{"formula": "Na3As-type sodium antimonide", "xc": "PBE", "effective mass of electrons [m_0]": 0.06}
{"formula": "NaNbS2", "sg": "P63/mmc", "case": "-1.5% uniaxial strain along [0001], other dimensions held", "xc": "optB88-vdW", "effective mass of electrons [m_0]": 0.58}
{"formula": "calcite calcium carbonate", "sg": "#167", "xc": "PW91", "effective mass of electrons [m_0]": 1.90}
{"formula": "ordered Zr0.5Hf0.5O2", "sg": "#88", "xc": "PBE", "effective mass of electrons [m_0]": 0.87}
{"formula": "cubic SrF2", "sg": "Fm-3m", "xc": "PBE", "effective mass of electrons [m_0]": 0.52}
{"formula": "InN2Y", "sg": "#156", "xc": "r2SCAN", "effective mass of electrons [m_0]": 0.14}
{"formula": "ZnSe (zinc selenide)", "xc": "mBJ", "effective mass of electrons [m_0]": 0.19, "measured": "electron mass = 0.16 m_e (zone-centre band edge, estimated for 0 K)"}
{"formula": "GaP (gallium phosphide)", "case": "under 1.5 GPa pressure", "xc": "RPBE+D3+SOC", "effective mass of electrons [m_0]": 0.31, "measured": "GaP (F-43m): electron mass = 0.25 m_e (n-type, cyclotron mass, B along [100], pulsed-field cyclotron resonance)"}
{"formula": "ordered Cd0.5Zn0.5S", "sg": "#115", "case": "keeping the CdZnSe2 lattice", "xc": "MS2", "effective mass of electrons [m_0]": 0.15}
{"formula": "3C-silicon carbide", "sg": "#216", "xc": "PBE+D3(BJ)", "effective mass of electrons [m_0]": 0.28, "measured": "electron mass = 0.345 m_e (cubic, average mass at X valley)"}
{"formula": "ordered CdS0.5Se0.5", "sg": "#115", "xc": "WC", "effective mass of electrons [m_0]": 0.07}
{"formula": "BeWO4 (beryllium tungstate)", "sg": "#216", "xc": "PBEsol", "effective mass of electrons [m_0]": 2.90}
{"formula": "ordered Ga0.5Al0.5P", "sg": "#160", "xc": "PBE+D3(BJ)", "remark": "doubtful", "effective mass of electrons [m_0]": 0.39}
{"formula": "AlBaGeH", "sg": "#156", "case": "(0001) biaxial strain, ε_∥ = +2%, ε_⊥ = 0", "xc": "PBE", "effective mass of electrons [m_0]": 0.25}
{"formula": "wurtzite BeO", "sg": "P63mc", "case": "at 12 GPa", "xc": "LDA", "effective mass of electrons [m_0]": 0.72}
{"formula": "N2Sr2Zn", "sg": "#139", "case": "(001) biaxial strain, ε_∥ = +2.25%, ε_⊥ = 0", "xc": "vdW-DF-C09", "effective mass of electrons [m_0]": 0.31}
{"formula": "ordered Ga0.5Al0.5N", "sg": "#156", "xc": "PBE", "effective mass of electrons [m_0]": 0.24}
{"formula": "BGaNP", "sg": "#156", "case": "+3% biaxial strain parallel to (0001)", "xc": "r2SCAN", "effective mass of electrons [m_0]": 0.23}
{"formula": "ScAlN2", "sg": "P-4m2", "case": "+0.75% biaxial strain in the (100) plane", "xc": "GLLB-SC", "effective mass of electrons [m_0]": 0.70}
{"formula": "ordered CuBr0.25Cl0.75", "sg": "#215", "xc": "PBE", "effective mass of electrons [m_0]": 0.19}
{"formula": "ordered Ge0.5Si0.5C", "sg": "#115", "case": "uniaxial [001] strain of +0.5%", "xc": "revPBE+D3(BJ)", "effective mass of electrons [m_0]": 0.30}
{"formula": "layered lithium cobalt oxide", "case": "under 5 GPa pressure", "xc": "PBE", "effective mass of electrons [m_0]": 1.58}
{"formula": "LiBeSb", "sg": "P4/nmm", "xc": "PBEsol", "remark": "doubtful", "effective mass of electrons [m_0]": 0.65}
{"formula": "B1 lithium chloride", "xc": "PBEsol", "effective mass of electrons [m_0]": 0.46}